{"formula": "PbCd3Se2S2", "sg": "No. 25", "xc": "DFT (r2SCAN)", "remark": "doubtful", "direction-averaged hole mass mh (harmonic mean) [m₀]": 1.431}
{"formula": "SrCaAg2O4", "sg": "P-1", "xc": "rSCAN", "direction-averaged hole mass mh (harmonic mean) [m₀]": 0.749}
{"formula": "MgHgZn6S4Se4", "sg": "Fmm2", "xc": "DFT (r2SCAN)", "direction-averaged hole mass mh (harmonic mean) [m₀]": 0.382, "energy relative to the composition-weighted average of HgZn3S2Se2 and MgZn3S2Se2 in their Pmm2 forms [meV per atom]": -0.975}
{"formula": "ZrSSe", "sg": "No. 10", "xc": "r2SCAN+D3(BJ)", "direction-averaged hole mass mh (harmonic mean) [m₀]": 0.644}
{"formula": "CuBiSF2", "sg": "Cmcm", "xc": "DFT (r2SCAN)", "direction-averaged hole mass mh (harmonic mean) [m₀]": 0.794}
{"formula": "ScSeS", "sg": "No. 2", "xc": "r2SCAN+SOC", "remark": "doubtful", "direction-averaged hole mass mh (harmonic mean) [m₀]": 0.395}
{"formula": "BaSnO2", "sg": "Pmmn", "xc": "DFT-PBEsol", "direction-averaged hole mass mh (harmonic mean) [m₀]": 1.627, "highest Γ-point phonon frequency of the simulation cell [1/cm]": 644.2}
{"formula": "KLiZnTe2", "sg": "No. 12", "xc": "DFT (r2SCAN)", "direction-averaged hole mass mh (harmonic mean) [m₀]": 0.478}
{"formula": "Y2O2BrI", "sg": "No. 99", "xc": "r2SCAN+D3(BJ)", "remark": "doubtful", "direction-averaged hole mass mh (harmonic mean) [m₀]": 0.728}
{"formula": "Sc2Zr2O7", "sg": "No. 12", "xc": "DFT-PBEsol", "remark": "doubtful", "direction-averaged hole mass mh (harmonic mean) [m₀]": 2.465}
{"formula": "RhTeBr", "sg": "No. 11", "case": "nanosheet, N = 2 layers", "xc": "rVV10", "remark": "doubtful", "direction-averaged hole mass mh (harmonic mean) [m₀]": 0.307}
{"formula": "Al3GaTeSeS2", "sg": "No. 6", "xc": "DFT-PBEsol", "direction-averaged hole mass mh (harmonic mean) [m₀]": 0.896, "G_Hill [GPa]": 13.78, "Hill-averaged Young's modulus [GPa]": 36.64, "highest Γ-point phonon frequency of the simulation cell [1/cm]": 443.5, "Voigt-Reuss-Hill Poisson ratio ν_VRH": 0.329, "longitudinal wave speed cL in a polycrystal [km/s]": 3.992}
{"formula": "CsHg2InSe4", "sg": "No. 23", "xc": "SOGGA", "direction-averaged hole mass mh (harmonic mean) [m₀]": 1.454}
{"formula": "LiCuHPS4", "sg": "No. 1", "xc": "DFT-PBEsol", "remark": "doubtful", "direction-averaged hole mass mh (harmonic mean) [m₀]": 1.319}
{"formula": "K2Al2SeSTe2", "sg": "No. 5", "xc": "DFT-PBEsol", "remark": "doubtful: two programs disagree under PBEsol", "direction-averaged hole mass mh (harmonic mean) [m₀]": 1.249}
{"formula": "In5GaSe3S3", "sg": "Cm", "case": "sheet, 2 layers", "xc": "rev-vdW-DF2", "remark": "doubtful", "direction-averaged hole mass mh (harmonic mean) [m₀]": 3.067}